- gas-phase dissociation MeC≡CMe → CH3CCCH2 + H, parent molecule: 2-butyne: PBE0-D3(BJ)//ωB97X-D3(BJ) (remark: not checked against measurements) dissociation energy at 0 K 3.63 eV
- SiH2(NEt2)2 adsorbed on Si(100)-(2×1), with one H on each dimer atom, coverage 0.42 per nm², intact: r²SCAN+rVV10 closest nonbonded contact between adsorbate Si and surface H 2.70 angstrom
- amorphous In-Ga-Zn-O (In:Ga:Zn = 3:1:2), Ga atom (neighbours O at 1.85, 1.86 and 1.90 Å; nearest metal In at 3.03 Å; 1.81 Å from the defect) with the most spin in its sphere at an O vacancy (charge +1; the missing O was bonded to 2 In, 1 Ga and 1 Zn; nearest metals Ga at 1.8 Å, In at 2.2 Å, In at 2.6 Å, Zn at 2.7 Å and Ga at 3.7 Å): HSE06 on r²SCAN geometries (remark: a learned potential made the glass; it may ionize in a larger cell; this form is never the stable one in HSE06) integrated s spin density within the atom's PAW sphere 0.139 electrons, p-projected spin density integrated over the atomic PAW sphere 0.113 electrons, nd↑ − nd↓ in the atom's PAW sphere 0.006 electrons
- gas-phase reaction W(NMe2)5 → W(NMe2)4 + NMe2: a collision-limit estimate on ωB97M(2)//PBE0-D3(BJ) (remark: not checked against measurements) upper limit of log10 k∞ (k∞ in s⁻¹) at 200 °C -2.3, upper limit of log10 k∞ (k∞ in s⁻¹) at 300 °C 1.5, upper limit of log10 k∞ (k∞ in s⁻¹) at 400 °C 4.2
- pseudomorphic Fe/Cu(100): PBEsol (remark: the same calculation in r2SCAN+rVV10 missed its lab check on wetting) film growth energy per atom for ML 1 with unstrained bulk metal as the reference (negative sign = wetting) 0.69 eV, per-atom energy of added monolayer 2 with the unstrained bulk metal as zero 0.05 eV, per-atom energy of added monolayer 3 with the unstrained bulk metal as zero 0.19 eV, first-monolayer wetting energy per unit area relative to the bulk metal (negative = wetting) 1.74 J m-2, −E_ads per atom for the first monolayer, relative to free atoms (positive = bound) 4.97 eV, energy per atom to bury the first monolayer beneath the top substrate layer -0.32 eV
- the gas-phase dissociative electron attachment e⁻ + Ru(allyl)Cl(CO) → Ru(allyl)(CO)⁻ + Cl: B2GP-PLYP-D3(BJ)//ωB97X-D3(BJ) (remark: not checked against measurements; a ground state's spin is unsure) reaction threshold energy from thermochemistry at 0 K 2.70 eV
- the reaction SiCl2F2* → SiClF2* + Cl* on Ni-terminated δ-Ni2Si(100) (axes b < a < c): RPBE//rev-vdW-DF2 (remark: not checked against measurements) ΔE_rxn (species adsorbed separately) -1.04 eV
- underdense amorphous InGaZnO4 of density 4.75 g/cm³, O atom (neighbours Ga at 1.83 Å (which has 4 O), Ga at 1.87 Å (4 O), Zn at 2.02 Å (4 O); 2.53 Å from the defect) at an O vacancy holding one H (charge -1; as H on metal; the missing O was bonded to 2 In and 1 Zn; nearest metals In at 2.1 Å, In at 2.1 Å, Zn at 2.2 Å, Zn at 2.7 Å and Zn at 3.6 Å): r2SCAN (remark: not checked against measurements; a learned potential made the glass; metals trap two of the electrons, and in HSE06 such forms are almost never as stable as charge +1; without the cell's charged background, about 0.2 eV higher per unit of positive charge; with the core hole its sign may differ) ΔEB(O 1s, initial state) with respect to the pristine-film O average -0.14 eV, ΔEB(O 1s, initial state) with respect to the same site in the defect-free cell -0.79 eV